Crystal, Symmetry, Theory, m_e* [m_0]
ordered MgSe0.5Te0.5, P4/mmm, r²SCAN, 0.26
BaBiSbO4, C2/m, PBEsol+D3, 2.03